Simulation summary

tetragonal Mg3Pt12Ge [P4/mmm], neutral Ge antisite on the Pt site (site 2 of 5), pure-element reservoirs, 32-atom supercell by HSE06 (remark: doubtful: it includes the strain energy of another functional's geometry) → formation energy 0.52 eV
IrCu, (110)-cut slab, ~8 Å thick ({110} of the parent tetragonal lattice), outermost Cu replaced by Ag by BEEF-vdW → theoretical band gap 0.00 eV
tetragonal Ag2GaGeTe4 [I-4] by HISS → density of states within about 0.4 eV of the Fermi level 0.302 states/eV per atom
(010)-oriented tetragonal Hf2Ni2GaBi surface [I-42d], slab thickness = 8.5 Å by PBEsol → work function 4.05 eV
trigonal LaAgCdP2 [P3m1], substitutional Co on the Ag site, 1 out of 9 by r2SCAN → lattice constant a 4.287 Å, lattice constant c 7.032 Å, mean distance from the doped site to its 7 nearest neighbours 2.837 Å, change in volume per atom -0.698 %
(100)-oriented monoclinic Hf2Nb3TiC6 surface [C2/m], slab thickness = 9.5 Å by BEEF-vdW → work function 3.86 eV
Pt4Se3S [P-1] by HLE17 (remark: doubtful: the gap is so narrow that the bands may be inverted) → mean electron effective mass 0.43 electron masses
(001)-oriented orthorhombic Cr3Co surface [Cmcm], slab thickness = 6.0 Å by r2SCAN (remark: doubtful: it includes the strain energy of another functional's geometry) → surface energy 2.96 J/m²
(11-20)-oriented rhombohedral FrLuSe2 surface [R-3m], slab thickness = 8.2 Å by r2SCAN+rVV10 → electron affinity 1.97 eV
rhombohedral Ba6Pt2PdAu [R3], substitutional Mn on the Pt site (site 1 of 2), 1 out of 6 by MACE-MPA-0 (machine-learned potential) → substitution energy 3.14 eV
PoSe3 [Im-3m] by r2SCAN → bulk modulus 68 GPa
hexagonal WNiP [P-62m] by MACE-MPA-0 (machine-learned potential) → formation energy -0.38 eV per atom
orthorhombic Ca2PtO4 [Cmmm] by HISS → theoretical widest gap near the Fermi level 4.048 eV, theoretical gap between filled and empty levels 4.048 eV
stannite Cu2CdGeSe4 [I-42m] by r2SCAN0 → theoretical gap between filled and empty levels 1.639 eV
monoclinic PtPdF5 [C2/c], substitutional Ir on the Pt site, 1 out of 4 by r2SCAN+rVV10 (remark: doubtful: the cells may be in different spin or electronic states, so their differences needn't come from the stated change) → density of states within about 0.4 eV of the Fermi level 0.204 states/eV per atom
orthorhombic Co4V2Si3Ge [Amm2] by PBEsol (remark: doubtful) → volume 12.4 Å³ per atom
(110)-oriented L21 ScPd2In surface, slab thickness = 9.2 Å by HSE06 → work function 4.00 eV
(0001)-oriented hexagonal Ta3S4 surface [P63/m], slab thickness = 8.3 Å by N12 → density of states within about 0.2 eV of the Fermi level 0.599 states/eV per atom
(11-20)-oriented trigonal NaLiZnTe2 surface [P3m1], slab thickness = 8.8 Å by optB88-vdW → ionization potential 5.20 eV
(001)-oriented NiTi martensite surface, slab thickness = 18.6 Å by r2SCAN+rVV10 → density of states within about 0.2 eV of the Fermi level 0.589 states/eV per atom
tetragonal Hf3Fe2Ni [P4/mmm], substitutional Pd on the Ni site, 1 out of 4 by SevenNet-l3i5 (machine-learned potential) → substitution energy -0.32 eV
rhombohedral Au3InSnBi [R3] by MS0 → density of states within about 0.4 eV of the Fermi level 0.406 states/eV per atom
monoclinic Pd3Ag2Sn [P2/m] by vdW-DF2 → density of states within about 0.4 eV of the Fermi level 0.330 states/eV per atom
orthorhombic Cd2Hg2SeTe3 [Pmm2] by r2SCAN0 → theoretical widest gap near the Fermi level 1.495 eV, theoretical gap between filled and empty levels 1.495 eV
(010)-oriented orthorhombic La5IrGa2 surface [Pbam], slab thickness = 6.0 Å by HSE06 → density of states within about 0.2 eV of the Fermi level 0.653 states/eV per atom
(110)-oriented orthorhombic YWC2 surface [Pnma], slab thickness = 4.3 Å by HSE12s+SOC → work function 3.72 eV
tetragonal HfPd4Au4 [I4/mmm] by PET-MAD-S 1.6 (machine-learned potential) → bulk modulus 136 GPa
Ta3Sn [Pm-3n], Si substituting for Sn, 1 in 8 by MS0 (remark: doubtful: it includes the strain energy of another functional's geometry) → substitution energy -0.38 eV
orthorhombic Pb7Se4Te3 [Immm], neutral Pb antisite on the Se site (site 2 of 2), pure-element reservoirs, 28-atom supercell by r2SCAN+rVV10+SOC (remark: doubtful: it includes the strain energy of another functional's geometry) → formation energy 2.24 eV
hexagonal TaNb2CN2 [P-6m2] by r2SCAN → density of states within about 0.4 eV of the Fermi level 0.325 states/eV per atom
Hf6Sb2As, (10-10) film, about 13 Å thick (on the ordered crystal's own axes), with Zr for the outermost Hf by HSE06 → work function 3.94 eV
Ba2SbSnP [P21/m] by HSE06 → shortest distance between two atoms 2.568 Å